Computed values

| compound | symmetry | case | theory | remark | electron effective mass [m_e] |
|---|---|---|---|---|---|
| In4Se3S | C2/m | - | PBE+D3(BJ) | - | 0.09 |
| SnGeSe2 | Pmc21 | sheet, 1 layer | LDA | - | 0.31 |
| Ge2Sc3SbSe4Te4 | C222 | - | PBE | doubtful: the gap is so narrow that the bands may be inverted | 0.08 |
| BiSbTe$_3$ | P2/m, No. 10 | - | r²SCAN+D4 | doubtful: the gap is so narrow that the bands may be inverted | 0.09 |
| MgP2O6 | C2/m | - | PBEsol+U | - | 0.46 |
| TeSe3O12 | P-1 | - | PBE+D3(BJ) | - | 0.68 |
| CdH$_2$O$_2$ | P$\bar{3}$m1, No. 164 | - | r2SCAN | - | 0.33 |
| ZnCdMg$_2$O$_4$ | R$\bar{3}$m, No. 166 | - | PBE | - | 0.26 |
| SnZnMgSiO$_6$ | R3, No. 146 | - | PBE | - | 0.29 |
| Pb$_2$Cs$_2$Cl$_5$F | Amm2, No. 38 | - | PBEsol+D3(BJ) | - | 0.31 |
| BTaO$_4$ | I4$_1$/amd, No. 141 | - | PBEsol | doubtful | 4.28 |
| NbTaLiNaO$_6$ | R3, No. 146 | - | PW91 | - | 1.18 |
| Al$_2$Ga$_2$Sb$_3$As | Fmm2, No. 42 | - | PBE | doubtful: the gap is so narrow that the bands may be inverted | 0.11 |
| Sb$_2$S$_3$ (antimony trisulfide) | R$\bar{3}$m, No. 166 | two-dimensional crystal, number of layers: 3 | rev-vdW-DF2 | - | 0.15 |
| SnGeSi$_4$O$_{12}$ | C2, No. 5 | - | PBE | - | 0.63 |
| Sn$_3$ZnO$_4$ | I4mm, No. 107 | - | GLLB-SC | - | 0.36 |
| Al$_4$Sb$_3$As | P$\bar{4}$3m, No. 215 | - | r2SCAN | - | 0.18 |
| Ag$_{10}$SbPS$_8$ | Cm, No. 8 | - | PBEsol | - | 0.29 |
| PtS$_2$ (platinum disulfide) | P$\bar{3}$m1, No. 164 | two-dimensional crystal, number of layers: 3 | PBE+D3(BJ) | - | 0.36 |
| lanarkite-type dilead molybdate | - | - | r2SCAN | - | 1.04 |
| CaCu2O2 | I41/amd | - | PBE+U | - | 0.46 |
| CdTeMoO$_6$ | P$\bar{4}$2$_1$m, No. 113 | two-dimensional crystal, number of layers: 2 | r2SCAN | - | 1.13 |
| Zn$_4$TeS$_2$Se | Pm, No. 6 | - | PBEsol | - | 0.12 |
| SnHfO$_4$ | Pmma, No. 51 | - | r2SCAN | - | 0.76 |